Pd₃As [I4̄]
functional: HSE
calculated energy gap: 0.00 eV

Rb₄Nb₄SbO₆(B₂O₅)₃(BO₃) [P1]
functional: r²SCAN
calculated energy gap: 3.84 eV